Calculated properties

With r2SCAN meta-GGA, we obtain for Ni<sub>2</sub>Mg<sub>3</sub>CaH<sub>8</sub> [P2<sub>1</sub>, monoclinic] a cell volume per atom of 10.2 A^3/atom.
With r2SCAN meta-GGA, we obtain for MgSe(170) [Cmcm, orthorhombic] an E<sub>surf</sub> of 0.42 J/m2.